formula & space group & method & result \\
\hline
Co4Al3Si & R3 & PET-OMat-S (machine-learned potential) & G_VRH 83.82 GPa; VRH-averaged elastic modulus E 216.3 GPa; stiffness matrix element C11 278.9 GPa; stiffness matrix element C12 112.7 GPa; stiffness matrix element C13 114.7 GPa; stiffness matrix element C33 304.5 GPa \\
Ir7In & Fm-3m & r2SCAN & heat of formation 0.01 eV per atom \\